Calculated properties

formula	space group	system	functional	remark	E_surf [J/m^2]
SnMgP	R-3m	(10-11) surface, 7.6 Å film	rVV10	doubtful: it includes the strain energy of another functional's geometry	0.65
InHgPSe	R3m	(11-20) surface, 12.6 Å film	BEEF-vdW	doubtful: it includes the strain energy of another functional's geometry	0.37
TaW2Mo2	R-3m	(0001) surface, 9.1 Å film	OFR2	doubtful: it includes the strain energy of another functional's geometry	3.22
Mg2Zn3S5	I-4m2	(100) surface, 3.9 Å film	DFT-LDA	doubtful: it includes the strain energy of another functional's geometry	0.65
B2NP	Pmc21	(110) surface, 7.5 Å film	HSE06 hybrid DFT	-	0.49
Hf5TaC6	C2/m	(010) surface, 4.9 Å film	HSE06 hybrid DFT	doubtful: it includes the strain energy of another functional's geometry	3.98
UCo	I213	(110) surface, 13.2 Å film	HISS	doubtful: it includes the strain energy of another functional's geometry	1.79
Fe4NbHf5	P4/mmm	(110) surface, 6.6 Å film	r2SCAN meta-GGA	-	2.11
InVTiC	P63mc	(11-20) surface, 7.6 Å film	MACE-MPA-0 (machine-learned potential)	-	2.05
ScS	P63/mmc	(10-10) surface, 12.3 Å film	rev-vdW-DF2	doubtful: it includes the strain energy of another functional's geometry	1.16
Bi2S3	R-3c	(0001) surface, 12.4 Å film	WC	doubtful: it includes the strain energy of another functional's geometry	0.38
ZnNiY2	P4/mmm	(110) surface, 4.8 Å film	HISS	doubtful: it includes the strain energy of another functional's geometry	1.10
Si7C	I-42m	(100) surface, 7.8 Å film	HSE06 hybrid DFT	doubtful: it includes the strain energy of another functional's geometry	1.87
VNbTi	P4/nmm	(110) surface, 8.9 Å film	PET-OMat-S (machine-learned potential)	-	1.78
RhFe4Ti5	P4/mmm	(110) surface, 6.2 Å film	SevenNet-0 (machine-learned potential)	-	1.91
Zn4CdSeTe4	R3m	(11-20) surface, 6.4 Å film	GGA-PBEsol	-	0.31
CuAsSe2	Pna21	(100) surface, 3.8 Å film	PET-OMAD-S (machine-learned potential)	-	0.11
CuPt4Co3	P4/mmm	(110) surface, 9.5 Å film	EAM (force field)	-	2.53
Y2S2Se	Immm	(100) surface, 12.0 Å film	SevenNet-l3i5 (machine-learned potential)	-	0.90
HfGeO4	P-421m	(100) surface, 9.2 Å film	rSCAN	doubtful: it includes the strain energy of another functional's geometry	1.32
scheelite-type ScLiF4	-	(001) surface, 12.5 Å film	DFT-LDA	doubtful: it includes the strain energy of another functional's geometry	0.80
W2GeSi3	Immm	(010) surface, 11.9 Å film	DFT-LDA	doubtful: it includes the strain energy of another functional's geometry	2.57
Y3PtIn5	P-62m	(10-10) surface, 19.2 Å film	r2SCAN+SOC	doubtful: it includes the strain energy of another functional's geometry	1.04
Cu2GeSSe2	Imm2	(010) surface, 11.5 Å film	GGA-PBEsol	-	0.31
PtO2	Pa-3	(001) surface, 4.9 Å film	r2SCAN meta-GGA	-	1.53
Ba5O4	I4/m	(100) surface, 8.7 Å film	HSE06 hybrid DFT	doubtful: it includes the strain energy of another functional's geometry	0.24
UIrSi3	I4mm	(100) surface, 8.2 Å film	MS-PBEl	doubtful: it includes the strain energy of another functional's geometry	1.42
Al2ZrSi	I4/mmm	(100) surface, 7.7 Å film	HSE06 hybrid DFT	doubtful: it includes the strain energy of another functional's geometry	1.69
NiCuAl2	R3m	(11-20) surface, 8.2 Å film	HSE06 hybrid DFT	doubtful: it includes the strain energy of another functional's geometry	1.28
pyrite-type SiN2	-	(110) surface, 6.3 Å film	r2SCAN meta-GGA	-	4.63
TaMoN	P4/nmm	(110) surface, 4.3 Å film	HSE12s	doubtful: it includes the strain energy of another functional's geometry	2.58
Ca2Cu2Ga	Immm	(100) surface, 4.2 Å film	r2SCAN meta-GGA	-	0.91